Crystal & Case & Method & Remark & Initial-state effect on the Mo 3d5/2 XPS shift from Mo bound to 2 O and 2 Cl in the free MoO2Cl2 molecule [eV] \\
\hline
TiO2(001) (anatase, hydroxylated, terminal OH at 4.7 nm⁻²) & Mo atom (bonded to 2 O and 2 Cl, and to O of the surface) of intact adsorbed MoO2Cl2, coverage 0.78 per nm² & r2SCAN ΔSCF on r2SCAN+rVV10 geometries & not checked against measurements; the real surface's full reconstruction is left out; less sure for a transition metal in a compound & 0.67 \\